Calculated properties

Bi2MnScO6 in C2/c / r2SCAN+U / computed bandgap 1.9 eV
monoclinic Eu₄Ir₈As₇ in P2₁/m / r2SCAN meta-GGA / computed bandgap 0.0 eV
orthorhombic BaZnSi in Pmmm / HSE06 hybrid DFT / computed bandgap 0.0 eV
cubic Cs₂ZnGeCl₆ in Fm3̄m / HSE06 hybrid DFT / computed bandgap 2.7 eV